DFT results

HfZrMoNi (P4mm); HSE (remark: without LO-TO splitting); maximum zone-center phonon frequency (no LO-TO splitting) 223 cm^-1
Mg2NbIn (P4/mmm); SOGGA11; C13 33.12 GPa; C33 124.2 GPa; C44 48.63 GPa; Poisson's ratio (Hill) 0.220; v_L (polycrystal) 5.026 km/s; aggregate shear-wave velocity V_S 3.013 km/s
AgCu (P63/mmc); HSE; softest optical mode frequency at q = 0 (negative if unstable) 81.44 cm^-1
Li4OBrI (I4mm); HSE; volume 17.1 Å^3/atom
NiC2N2SeS (Cm), [010] axis strained by +3%, remaining dimensions unchanged; r²SCAN+rVV10 (remark: without LO-TO splitting); maximum zone-center phonon frequency (no LO-TO splitting) 2193 cm^-1
ZnInAlSe3S (P1); GGA-PBEsol; volume 24.4 Å^3/atom
ordered Ge0.25Si0.75 (Cc), ε_[100] = +3%, uniaxial; Tersoff (force field); volume 19.2 Å^3/atom
Zr2AgAl (P4/mmm), ε_[110] = +1%, uniaxial; GGA-PBEsol (remark: doubtful: the average over energy may be far from the value at the Fermi level itself, and can even change the other way); density of states within about 0.2 eV of the Fermi energy 0.790 states/eV per atom
PbSi4C (Imm2); LDA; volume 18.7 Å^3/atom
RhPtZnIn (Pmmm); AM05; density of states within about 0.2 eV of the Fermi energy 0.261 states/eV per atom; average band velocity magnitude at E_F 6.241 10⁵ m/s; direction-averaged Drude plasma frequency 4.872 eV; direction-averaged ρλ 16.80 10⁻¹⁶ Ω m²
Co2Fe3 (C2/m); HSE; density of states within about 0.2 eV of the Fermi energy 0.257 states/eV per atom; spin polarization near the Fermi level -6.90 %; largest on-site spin moment 3.123 μ_B
GaSnIO6 (P312); LDA; computed E_g^dir 1.007 eV